Task: estimate the r2SCAN on HSE06 geometries result for C on N's site next to P on Si's site in beta-Si3N4 in P63/m (charge -1, spin 1/2, on the N site with 3 Si at a mean 1.74 Å, about Cs symmetry, nucleus: Si with 4 N at 1.68 to 1.74 Å, 3.0 Å from the atom with the most spin, mean of 2 alike) (remark: this charge is never the stable one; the isotropic part lacks core polarization).
Answer: isotropic hyperfine interaction with the ²⁹Si nucleus -93.4 MHz and silicon-29 dipolar hyperfine coupling constant (A∥ − A_iso)/2 -6.59 MHz

Task: estimate the PBEsol+SOC + Landauer transport result for Si at the Σ11 (113)[1-10] symmetric tilt grain boundary in fcc Ir (substituting for Ir, 1.17 solute atoms per nm²) (remark: the same calculation in r2SCAN missed its lab check on pure metals' clean boundaries; may not be converged).
Answer: solute contribution to the specific grain boundary resistance 0.072 fΩ m², resistance–area product (RA) 0.400 fΩ m², mean electron reflectivity 43.7 % and Landauer G/A 1.092 ×10¹⁵ S/m²

Task: estimate the r2SCAN+rVV10//rev-vdW-DF2 result for the elementary step WOCl2* + * → WOCl* + Cl* on W(110) (remark: this method puts whole depositions too far uphill).
Answer: energy of reaction with all species adsorbed separately -0.91 eV

Q: What does GGA-PBEsol give for the CoSi2/F/CoSi2 stack (fluorite (111) leads, both Si-terminated, 3.3 F atoms/nm²) (stack given from the bottom upwards, close-packed rows parallel, two leads in alignment) (remark: the same calculation in r2SCAN missed its lab check; an idealized interface)?
A: The work of separation for the easiest cleavage plane is 2.28 J/m^2.

Q: What does PBEsol on r2SCAN+rVV10 geometries give for carbon substituting for nitrogen at the 180-degree domain wall on (10-10) in wurtzite AlN (IDB* zigzag inversion boundary, net charge -1 on the defect, defect density on the wall 1 per 185 Å², wall moving as a whole flat front) (remark: not checked against measurements; uncorrected for its images' field, which can attract the wall)?
A: The activation energy of the single wall step that crosses the defect, taken in the easier direction is 5.264 eV, the migration barrier for the domain-wall step through the defect, harder direction is 5.340 eV, the ΔE_barrier for the DW to pass the defect, overall, easier direction is 5.624 eV and the overall DW propagation barrier across the defect site (harder direction) is 5.641 eV.

Task: estimate the r2SCAN + one-dimensional multiphonon theory with HSE06 coupling result for a vacancy on the C sublattice next to Ti at the Si position in 4H-SiC (hk configuration, C(h) and Si(k) sites, total magnetic moment 0 μ_B for q = +2 and 1 μ_B for q = +1) (remark: such values missed their lab check badly, and real capture can be far faster).
Answer: direct NMP hole capture cross section, 300 K, charge state +1 6.3e-20 cm²

Task: estimate the DD-r2SCAN result for H at an interstitial site next to Ag at a substitutional site in c-Si (spin-polarized, total moment 2 μB at charge state 0 and 1 μB at charge state -1) (remark: the spin is unsure).
Answer: (0/1−) charge transition level above the VBM 0.75 eV and (0/1−) charge transition level below the CBM 0.40 eV

Q: What does HSE06 ΔSCF on r2SCAN geometries give for Zr at the Ga position in zinc-blende GaAs (charge +1, atom: As with 3 Ga at 2.48 Å and 1 Zr at 2.60 Å, 2.6 Å from the defect) (remark: such values missed their lab check; one k-point can split like atoms by about 0.3 eV)?
A: The As 3d BE shift vs. pristine crystal is 0.11 eV.

Q: What does r2SCAN with semicore states give for an O atom (bonded to 2 In and 1 Ga at 1.84 to 2.12 Å) in amorphous In-Ga-Zn oxide (In:Ga:Zn = 4:2:3) (defect-free, quenched sample 5) (remark: such values missed their lab check; a learned potential made the glass)?
A: The ¹⁷O quadrupolar coupling constant C_Q is 4.75 MHz.

Task: estimate the r²SCAN result for an O atom (bonded to 1 In and 2 Ga; 2.18 Å from the defect) at interstitial H (charge +1; as a hydroxyl; nearest metals Ga at 2.4 Å, Ga at 2.4 Å, Zn at 2.4 Å, Ga at 2.7 Å and Zn at 2.9 Å) in amorphous mixed oxide of indium, gallium and zinc in the atomic proportions 1:2:1 (remark: such values missed their lab check; a learned potential made the glass).
Answer: ¹⁷O quadrupolar coupling constant C_Q 4.43 MHz and EFG tensor asymmetry 0.45

Q: What does scalar-relativistic r2SCAN give for an isolated pair of neutral Ga and Hf atoms (lowest electronic state found)?
A: The splitting between the two lowest-energy electron configurations found (R = 0.6 Å) is 0.65 eV, the splitting between the two lowest-energy electron configurations found (R = 0.7 Å) is 0.52 eV, the splitting between the two lowest-energy electron configurations found (R = 0.8 Å) is 0.42 eV, the splitting between the two lowest-energy electron configurations found (R = 0.9 Å) is 0.31 eV, the splitting between the two lowest-energy electron configurations found (R = 1 Å) is 0.20 eV and the splitting between the two lowest-energy electron configurations found (R = 1.1 Å) is 0.43 eV.

Q: What does ωB97M-V//ωB97X-D3(BJ) give for gaseous Ni(dmamp)2 (name: bis(1-dimethylamino-2-methyl-2-propoxo)nickel)?
A: The Ni 3d weight in the hole orbital created by vertical ionization is 76 %, the O 2p weight in the hole orbital created by vertical ionization is 21 % and the √⟨r²⟩ of the orbital emptied upon vertical ionization is 1.2 Å.